First-principles data

La3IrGe2 (Pnma)
functional: DFT-PBEsol
net spin moment: 0.00 μB/atom

BeIn2Te4 (I-4)
functional: r²SCAN+rVV10
net spin moment: 0.00 μB/atom

Cu2GeTe2Se (Cc)
functional: DFT-r2SCAN
compression modulus: 58 GPa

Bi5Al3Br12 (R-3c)
functional: DFT-HSE06
calculated Eg (direct): 2.21 eV
calculated SOC-corrected band gap: 1.83 eV

GdCo2Ge2 (I4/mmm)
functional: DFT-r2SCAN
highest magnetic moment on any atom: 7.13 μ_B
spontaneous magnetization: 0.00 T
spin polarization ratio at the Fermi energy (absolute value): 0.00 %
energy by which FM order is favored over the best competing order: -25 meV per magnetic atom

NdMg12(100) (I4/mmm)
functional: DFT-r2SCAN
remark: on the NdMg4 side of (100), next to Mg and Nd
r2SCAN energy of H2 fragments coadsorbed on neighboring sites: -1.06 eV

Cu3Sn (P6_3/mmc), dilute Mg impurity
functional: DFT-r2SCAN
E_sol(Mg_Cu): 0.01 eV
enthalpy of solution of Mg substituting for Cu at the solubility limit: 0.71 eV
relaxation volume of Mg on the Cu site: 7.2 Å³
Mg_Cu–vacancy binding energy: 0.34 eV

CaGa2Sb2O7 (R32)
functional: derived from a search for surface states (r²SCAN)
surface band gap as a percentage of the bulk gap at the semi-local level: 100 %